Simulation summary

Q: What does scalar-relativistic r²SCAN give for an isolated pair of neutral Ne and Cl atoms (lowest electronic state found, spin-unrestricted)?
A: The twice the total spin projection (2S_z) at 0.5 Å is 1, the twice the total spin projection (2S_z) at 0.6 Å is 1, the twice the total spin projection (2S_z) at 0.7 Å is 1, the twice the total spin projection (2S_z) at 0.8 Å is 1, the twice the total spin projection (2S_z) at 0.9 Å is 1 and the twice the total spin projection (2S_z) at 1 Å is 1.

Q: What does scalar-relativistic r²SCAN give for the isolated neutral Cu–Pb diatomic system (lowest electronic state found, spin-unrestricted)?
A: The twice the total spin projection (2S_z) at 1.5 Å is 3, the twice the total spin projection (2S_z) at 1.6 Å is 1, the twice the total spin projection (2S_z) at 1.8 Å is 1, the twice the total spin projection (2S_z) at 2 Å is 1 and the twice the total spin projection (2S_z) at 2.2 Å is 1.

Q: What does scalar-relativistic r²SCAN give for an isolated pair of neutral N and Os atoms (lowest electronic state found, spin-unrestricted)?
A: The twice the total spin projection (2S_z) at 0.2 Å is 1, the twice the total spin projection (2S_z) at 0.25 Å is 1, the twice the total spin projection (2S_z) at 0.3 Å is 1, the twice the total spin projection (2S_z) at 0.35 Å is 1, the twice the total spin projection (2S_z) at 0.4 Å is 1 and the twice the total spin projection (2S_z) at 0.45 Å is 1.

Q: What does scalar-relativistic MP2 give for the isolated neutral Ca–Kr diatomic system (lowest electronic state found, spin-unrestricted) (remark: less sure, as one determinant describes the pair poorly; unlike r2SCAN's)?
A: The twice the total spin projection (2S_z) at 1.1 Å is 2.

Task: estimate the scalar-relativistic r²SCAN result for the isolated neutral Cr–La diatomic system (lowest electronic state found, spin-unrestricted).
Answer: twice the total spin projection (2S_z) at 1.4 Å 1, twice the total spin projection (2S_z) at 1.5 Å 1, twice the total spin projection (2S_z) at 1.6 Å 1 and twice the total spin projection (2S_z) at 1.8 Å 3

Task: estimate the scalar-relativistic r²SCAN result for an isolated pair of neutral O and La atoms (lowest electronic state found, spin-unrestricted).
Answer: twice the total spin projection (2S_z) at 1.2 Å 1, twice the total spin projection (2S_z) at 1.3 Å 1, twice the total spin projection (2S_z) at 1.4 Å 1 and twice the total spin projection (2S_z) at 1.5 Å 1

Task: estimate the scalar-relativistic r²SCAN result for the isolated neutral Mg–Mn diatomic system (lowest electronic state found, spin-unrestricted) (remark: spin-contaminated, so the true ground state's may differ).
Answer: twice the total spin projection (2S_z) at 0.9 Å 1, twice the total spin projection (2S_z) at 1 Å 1, twice the total spin projection (2S_z) at 1.4 Å 3, twice the total spin projection (2S_z) at 1.5 Å 3, twice the total spin projection (2S_z) at 1.6 Å 3 and twice the total spin projection (2S_z) at 2 Å 5

Task: estimate the scalar-relativistic ωB97M-V result for the isolated neutral Si–Sc diatomic system (lowest electronic state found, spin-unrestricted) (remark: unlike r2SCAN's).
Answer: twice the total spin projection (2S_z) at 2.2 Å 3

Task: estimate the scalar-relativistic Hartree-Fock result for an isolated pair of neutral C and Xe atoms (lowest electronic state found, spin-unrestricted) (remark: unlike r2SCAN's).
Answer: twice the total spin projection (2S_z) at 0.35 Å 2 and twice the total spin projection (2S_z) at 0.6 Å 2

Q: What does scalar-relativistic r²SCAN give for the isolated neutral Xe–Xe diatomic system (lowest electronic state found, spin-unrestricted)?
A: The twice the total spin projection (2S_z) at 1.5 Å is 2, the twice the total spin projection (2S_z) at 1.6 Å is 2, the twice the total spin projection (2S_z) at 1.8 Å is 2, the twice the total spin projection (2S_z) at 2 Å is 0.00, the twice the total spin projection (2S_z) at 2.2 Å is 0.00 and the twice the total spin projection (2S_z) at 2.4 Å is 0.00.

Q: What does scalar-relativistic CCSD(T) give for the isolated neutral Zr–Au diatomic system (lowest electronic state found, spin-unrestricted) (remark: unlike r2SCAN's)?
A: The twice the total spin projection (2S_z) at 1 Å is 1 and the twice the total spin projection (2S_z) at 2 Å is 1.

Task: estimate the scalar-relativistic r²SCAN result for the isolated neutral P–Au diatomic system (lowest electronic state found, spin-unrestricted).
Answer: twice the total spin projection (2S_z) at 2 Å 2

Task: estimate the scalar-relativistic CCSD(T) result for the isolated neutral Ne–Sc diatomic system (lowest electronic state found, spin-unrestricted) (remark: unlike r2SCAN's).
Answer: twice the total spin projection (2S_z) at 0.8 Å 1

Q: What does scalar-relativistic r²SCAN give for an isolated pair of neutral Be and Nb atoms (lowest electronic state found, spin-unrestricted)?
A: The twice the total spin projection (2S_z) at 0.1 Å is 3, the twice the total spin projection (2S_z) at 0.125 Å is 3, the twice the total spin projection (2S_z) at 0.15 Å is 3, the twice the total spin projection (2S_z) at 0.2 Å is 3, the twice the total spin projection (2S_z) at 0.25 Å is 3 and the twice the total spin projection (2S_z) at 0.3 Å is 3.

Task: estimate the scalar-relativistic r²SCAN result for the isolated neutral Ne–Tl diatomic system (lowest electronic state found, spin-unrestricted).
Answer: twice the total spin projection (2S_z) at 2 Å 1, twice the total spin projection (2S_z) at 2.2 Å 1, twice the total spin projection (2S_z) at 2.4 Å 1, twice the total spin projection (2S_z) at 2.6 Å 1, twice the total spin projection (2S_z) at 2.8 Å 1 and twice the total spin projection (2S_z) at 3 Å 1

Task: estimate the scalar-relativistic r²SCAN result for the isolated neutral Na–W diatomic system (lowest electronic state found, spin-unrestricted).
Answer: twice the total spin projection (2S_z) at 2 Å 5, twice the total spin projection (2S_z) at 2.2 Å 5, twice the total spin projection (2S_z) at 2.4 Å 5 and twice the total spin projection (2S_z) at 2.6 Å 5

Q: What does scalar-relativistic r²SCAN give for the isolated neutral Sc–Sb diatomic system (lowest electronic state found, spin-unrestricted)?
A: The twice the total spin projection (2S_z) at 0.6 Å is 2, the twice the total spin projection (2S_z) at 0.7 Å is 2, the twice the total spin projection (2S_z) at 0.8 Å is 2, the twice the total spin projection (2S_z) at 0.9 Å is 2, the twice the total spin projection (2S_z) at 1 Å is 2 and the twice the total spin projection (2S_z) at 1.1 Å is 2.

Q: What does scalar-relativistic LDA give for the isolated neutral K–Sr diatomic system (lowest electronic state found, spin-unrestricted) (remark: unlike r2SCAN's)?
A: The twice the total spin projection (2S_z) at 1 Å is 1.

Q: What does scalar-relativistic Hartree-Fock give for an isolated pair of neutral Ne and Al atoms (lowest electronic state found, spin-unrestricted) (remark: the basis may hold a barely bound electron too tightly; unlike r2SCAN's)?
A: The twice the total spin projection (2S_z) at 0.125 Å is 3.

Q: What does scalar-relativistic PBE0 give for an isolated pair of neutral Cr and Se atoms (lowest electronic state found, spin-unrestricted) (remark: unlike r2SCAN's)?
A: The twice the total spin projection (2S_z) at 0.7 Å is 0.00 and the twice the total spin projection (2S_z) at 1.5 Å is 2.

Q: What does scalar-relativistic r²SCAN give for a free Pd⁰ atom (lowest spin-unrestricted state found)?
A: The net number of unpaired spins is 0.00 and the highest occupied orbital energy is -4.03 eV.

Task: estimate the scalar-relativistic Hartree-Fock result for the isolated neutral Ge–Ru diatomic system (lowest electronic state found, spin-unrestricted) (remark: unlike r2SCAN's).
Answer: twice the total spin projection (2S_z) at 0.3 Å 2, twice the total spin projection (2S_z) at 0.35 Å 2, twice the total spin projection (2S_z) at 0.4 Å 2, twice the total spin projection (2S_z) at 0.9 Å 2, twice the total spin projection (2S_z) at 1 Å 2 and twice the total spin projection (2S_z) at 1.1 Å 2

Q: What does scalar-relativistic MP2 give for the isolated neutral Sb–Lu diatomic system (lowest electronic state found, spin-unrestricted) (remark: unlike r2SCAN's)?
A: The twice the total spin projection (2S_z) at 1.3 Å is 0.00 and the twice the total spin projection (2S_z) at 1.4 Å is 0.00.

Task: estimate the scalar-relativistic CCSD(T) result for the isolated neutral B–Ar diatomic system (lowest electronic state found, spin-unrestricted) (remark: unlike r2SCAN's).
Answer: twice the total spin projection (2S_z) at 0.7 Å 1

Task: estimate the scalar-relativistic Hartree-Fock result for the isolated neutral V–Rh diatomic system (lowest electronic state found, spin-unrestricted) (remark: unlike r2SCAN's).
Answer: twice the total spin projection (2S_z) at 0.45 Å 2 and twice the total spin projection (2S_z) at 0.5 Å 4

Task: estimate the scalar-relativistic r²SCAN result for the isolated neutral Ti–Zr diatomic system (lowest electronic state found, spin-unrestricted).
Answer: twice the total spin projection (2S_z) at 0.25 Å 2, twice the total spin projection (2S_z) at 0.3 Å 2, twice the total spin projection (2S_z) at 0.35 Å 4, twice the total spin projection (2S_z) at 0.4 Å 4, twice the total spin projection (2S_z) at 0.45 Å 2 and twice the total spin projection (2S_z) at 0.5 Å 0.00

Task: estimate the scalar-relativistic r²SCAN result for the isolated neutral I–Au diatomic system (lowest electronic state found, spin-unrestricted) (remark: spin-contaminated, so the true ground state's may differ).
Answer: twice the total spin projection (2S_z) at 0.7 Å 0.00 and twice the total spin projection (2S_z) at 0.9 Å 0.00

Q: What does scalar-relativistic r²SCAN give for the isolated neutral H–Ba diatomic system (lowest electronic state found, spin-unrestricted)?
A: The twice the total spin projection (2S_z) at 0.05 Å is 3, the twice the total spin projection (2S_z) at 0.07 Å is 3, the twice the total spin projection (2S_z) at 0.2 Å is 1, the twice the total spin projection (2S_z) at 0.25 Å is 1, the twice the total spin projection (2S_z) at 0.3 Å is 1 and the twice the total spin projection (2S_z) at 0.35 Å is 1.

Task: estimate the scalar-relativistic PBE0 result for an isolated pair of neutral V and Hf atoms (lowest electronic state found, spin-unrestricted) (remark: unlike r2SCAN's).
Answer: twice the total spin projection (2S_z) at 1.5 Å 3

Q: What does scalar-relativistic r²SCAN give for the isolated neutral Fe–Br diatomic system (lowest electronic state found, spin-unrestricted)?
A: The twice the total spin projection (2S_z) at 0.6 Å is 1, the twice the total spin projection (2S_z) at 0.7 Å is 1, the twice the total spin projection (2S_z) at 0.8 Å is 1, the twice the total spin projection (2S_z) at 0.9 Å is 1, the twice the total spin projection (2S_z) at 1 Å is 3 and the twice the total spin projection (2S_z) at 1.1 Å is 3.

Task: estimate the scalar-relativistic Hartree-Fock result for the isolated neutral Fe–I diatomic system (lowest electronic state found, spin-unrestricted) (remark: unlike r2SCAN's).
Answer: twice the total spin projection (2S_z) at 1.2 Å 1, twice the total spin projection (2S_z) at 1.8 Å 5, twice the total spin projection (2S_z) at 2 Å 5 and twice the total spin projection (2S_z) at 2.2 Å 5

Q: What does scalar-relativistic r²SCAN give for the isolated neutral W–Os diatomic system (lowest electronic state found, spin-unrestricted) (remark: spin-contaminated, so the true ground state's may differ)?
A: The twice the total spin projection (2S_z) at 0.9 Å is 2, the twice the total spin projection (2S_z) at 1 Å is 2, the twice the total spin projection (2S_z) at 1.1 Å is 2 and the twice the total spin projection (2S_z) at 2 Å is 2.